Simulation summary

Within transition-state theory on optB88-vdW//r2SCAN+rVV10 (no better than guessing on published processes), the initial uptake of Mo(CO)6 with no inhibitor on Mo(110), with half a layer of O in threefold hollows (2×1) versus amorphous SiO2 with 4.1 OH per nm² (precursor at 10 Pa) (remark: r2SCAN+rVV10 missed its lab check on sticking probabilities; first steps on ideal surfaces, not a film's selectivity; one patch of a glass that a learned potential made; the limits are for a further step that takes 1 s or no time; the slab has a lower form; this approach missed its lab check on selectivity; uptake on O-covered Mo may be too high) is found to have a lower limit of log10 of the uptake rate on O-covered Mo over that on SiO2 (150 °C) of -3.9, a lower limit of log10 of the uptake rate on O-covered Mo over that on SiO2 (250 °C) of -6.1, a lower limit of log10 of the uptake rate on O-covered Mo over that on SiO2 (350 °C) of -7.5, a upper limit of log10 of the uptake rate on O-covered Mo over that on SiO2 (150 °C) of 7.1, a upper limit of log10 of the uptake rate on O-covered Mo over that on SiO2 (250 °C) of 6.5 and a upper limit of log10 of the uptake rate on O-covered Mo over that on SiO2 (350 °C) of 5.5.